DFT results

At the DFT (LDA) level, ZnGeO2 in P4mm shows a ΔEf of -1.17 eV per atom.
According to MS2, NaAuF4 in I4/mcm (remark: doubtful: it includes the strain energy of another functional's geometry) has a ΔEf of -1.70 eV per atom.
At the PET-OMat-S+D3(BJ) (machine-learned potential) level, ZnGaAlSe4 in I-4 shows a ΔEf of -0.71 eV per atom.
At the MACE-MPA-0 (machine-learned potential) level, Co3Pt3Cu2 in R3m shows a ΔEf of 0.00 eV per atom.
According to DFT-PBE, Li2NiAlO4 in C2/m (remark: doubtful: it includes the strain energy of another functional's geometry) has a ΔEf of -2.02 eV per atom.
At the DFT-PBE level, NbMoCSi in P3m1 shows a ΔEf of -0.21 eV per atom.
At the DFT (LDA) level, MoPdGe in P4/nmm (remark: doubtful: it includes the strain energy of another functional's geometry) shows a ΔEf of -0.13 eV per atom.
At the rSCAN level, rock-salt BaTe shows a ΔEf of -2.09 eV per atom. As measured, it has a formation enthalpy of -266 kJ/mol (NaCl type (B1), 298 K).
According to DFT (r2SCAN), TiTaC2 in P4/mmm has a ΔEf of -0.96 eV per atom.
At the DFT-PBE level, ordered Ba0.5Sr0.5NbO3 in P4/mmm shows a ΔEf of -2.86 eV per atom.
At the DFT-PBEsol level, HfVB2 in Pmn21 shows a ΔEf of -0.75 eV per atom.
According to DFT-PBE, MnCoNi2 in Pmmm (remark: doubtful: it includes the strain energy of another functional's geometry) has a ΔEf of 0.00 eV per atom.
At the DFT-PBE level, MnSi2 in I4/mcm shows a ΔEf of -0.25 eV per atom.
According to r²SCAN+D3(BJ), ordered GaP0.4As0.6 in Cm (remark: doubtful: it includes the strain energy of another functional's geometry) has a ΔEf of -0.47 eV per atom.
According to rev-vdW-DF2, ordered ZnTe0.5S0.5 in Cm (remark: doubtful: it includes the strain energy of another functional's geometry) has a ΔEf of -0.61 eV per atom.
At the DFT-PBEsol level, Sn5C3 in P-43m shows a ΔEf of 0.95 eV per atom.
At the DFT-PBEsol level, AlNbC2 in P-6 (remark: doubtful: it includes the strain energy of another functional's geometry) shows a ΔEf of 0.44 eV per atom.
At the revPBE level, LiMg14Zr in Amm2 (remark: doubtful: it includes the strain energy of another functional's geometry) shows a ΔEf of 0.03 eV per atom.
At the PET-OMat-S+D3(BJ) (machine-learned potential) level, Zn2SeTe in P3m1 shows a ΔEf of -0.49 eV per atom.
At the vdW-DF-cx level, WMo2 in Fmmm shows a ΔEf of 0.00 eV per atom.
At the LAK level, TiSiC2 in P63mc shows a ΔEf of -0.17 eV per atom.
At the DFT-PBEsol level, GaAl2Sb3 in Cc shows a ΔEf of -0.11 eV per atom.
At the DFT-PBEsol level, MoWO5 in Amm2 shows a ΔEf of -2.06 eV per atom.
At the DFT (r2SCAN) level, NbReS4 in P-6m2 (remark: doubtful: it includes the strain energy of another functional's geometry) shows a ΔEf of -0.78 eV per atom.